Formula & Symmetry & System & Theory & Remark & Result \\
\hline
CoSi & Pmmn, no. 59 & - & PET-OMat-S (machine-learned potential) & - & volume 11.2 Å³/atom \\
CaRuO₃ & I4/mcm, no. 140 & - & DFT (LDA) & doubtful: it includes the strain energy of another functional's geometry & formation energy -2.11 eV/atom \\
In₂AlSb₃ & I4̄m2, no. 119 & - & DFT-PBEsol & - & volume 32.7 Å³/atom \\
L12 ScGa₃ & Pm3̄m, no. 221 & - & DFT (LDA) & without LO-TO splitting & highest zone-center phonon 261 cm-1 \\
Al₃B₄N₇ & Cm, no. 8 & P = 2 GPa & LAK & - & hole mass (harmonic mean over directions) 1.248 m_e \\
Ge₂S₃Se & - & 2D form & WC & - & calculated band gap 0.20 eV \\
TiTa₃Co₈ & P4̄m2, no. 115 & - & DFT-PBEsol & - & formation energy -0.28 eV/atom \\
AuCo₂AlO₄ & C2/m, no. 12 & - & DFT-PBEsol & - & density of states within about 0.2 eV of the Fermi level 0.356 states/eV per atom \\